{"formula": "amorphous InGaZnO4 surface with OH at an areal density of 6.9 nm⁻²", "case": "surface Ga atom (bonded to 4 O, and to F of the adsorbate; 1.1 Å below the adsorbate-free surface's top heavy atom) beside the adsorbed product of the step O-H* + WF6 → O-WF5* + HF, coverage 0.86 per nm²", "xc": "r²SCAN ΔSCF on r²SCAN+rVV10 geometries", "remark": "its lab check passed, but had no case like this; one small patch, and a learned potential made the glass; the surface is metastable, as it has a lower form; the product may have lower forms", "Ga 2p3/2 core-level shift with respect to the substrate line [eV]": 0.74, "ΔBE_initial(Ga 2p3/2) vs. substrate peak [eV]": 0.20, "ΔBE_final(Ga 2p3/2) vs. substrate peak [eV]": 0.54}